We ran r2SCAN+rVV10 on a (111) superlattice of rock-salt MgO and ZnO (2 and 1 cation planes in turn, stress-free) (remark: not checked against measurements) and found that its energy ΔE relative to a phase-separated mixture of 0.667 MgO (B1) and 0.333 ZnO (B4) is 50.0 meV per formula unit.